Simulation summary

Mg3SSeTe [P3m1] | PBE | elastic tensor component C13 27.66 GPa | elastic tensor component C33 76.01 GPa | elastic tensor component C44 12.83 GPa | longitudinal wave speed cL in a polycrystal 4.540 km s⁻¹ | transverse elastic wave velocity in the polycrystal 2.248 km s⁻¹ | Debye temperature from elastic constants 247.9 K